Computed values

compound & system & functional & remark & result \\
\hline
clean Co(0001) & surface Co atom (bonded to 2 H and 9 Co; 0.1 Å above the adsorbate-free surface's top heavy atom) beside reacted H2Se (split into Se (on Co) and 2 × H (on Co)), surface coverage 1.19 nm⁻² & RPBE ΔSCF on r2SCAN+rVV10 geometries & its lab check passed, but had no case like this; its calibration, in a metal, may not carry over; other products may be lower; about the mean of a spin-split line & Co 2p3/2 binding energy (referenced to the Fermi level, calibrated to one measured line) 778.14 eV \\
clean anatase TiO$_{2}$(101) & Co atom (bonded to 7 C) of intact adsorbed CoCp(CO)2, surface coverage 0.86 nm⁻² & PBEsol ΔSCF on r2SCAN+rVV10 geometries & its lab check passed, but had no case like this; its calibration, in a metal, may not carry over; less sure for a transition metal in a compound & Co 2p3/2 core ionization energy (relative to the vacuum level of the surface with no adsorbate, calibrated using one experimental peak) 786.20 eV \\
pristine CoSi$_{2}$(111) terminated by a complete Si–Co–Si triple layer & Co atom (bonded to 4 C and Co) of intact adsorbed Co2(CO)8, surface coverage 0.91 nm⁻² & RPBE ΔSCF on r2SCAN+rVV10 geometries & its lab check passed, but had no case like this; its calibration, in a metal, may not carry over; at best metastable, as a reacted form is lower; a charge-transfer final state, so the main line may lie higher; less sure for a transition metal in a compound & Co 2p3/2 binding energy (referenced to the Fermi level, calibrated to one measured line) 780.41 eV \\
clean m-HfO$_{2}$($\bar{1}$11) & Co atom (in C11H10Co2O5; bonded to 4 C and Co, and to O of the surface) of the adsorbed product of the step CCTBA → CO* + C11H10Co2O5* (CCTBA dissociates at its Co-C bond), surface coverage 0.76 nm⁻² & PBEsol ΔSCF on r2SCAN+rVV10 geometries & its lab check passed, but had no case like this; its calibration, in a metal, may not carry over; the product may have lower forms; less sure for a transition metal in a compound & Co 2p3/2 core ionization energy (relative to the vacuum level of the surface with no adsorbate, calibrated using one experimental peak) 785.91 eV \\
bare C54-phase TiSi$_{2}$(001) & Co atom (in C3CoO3; bonded to 3 C, and to 2 Si and Ti of the surface) of reacted Co(CO)3(NO) (split into C3CoO3 (on Si and Ti), N (on Si and Ti) and O (on Si and Ti)), surface coverage 0.64 nm⁻² & PBEsol ΔSCF on r2SCAN+rVV10 geometries & its lab check passed, but had no case like this; the thin slab distorts; the surface is metastable, as it has a lower form; its calibration, in a metal, may not carry over; other products may be lower; less sure for a transition metal in a compound & Co 2p3/2 binding energy (referenced to the Fermi level, calibrated to one measured line) 779.95 eV \\